Simulation summary

compound & space group & case & functional & remark & highest zone-center phonon frequency [cm-1] \\
\hline
cadmium mercury zinc telluride CdHgZnTe$_{3}$ & P3m1, No. 156 & -3.6% biaxial strain in the (0001) plane, other dimensions held & Stillinger-Weber (force field) & without LO-TO splitting & 281 \\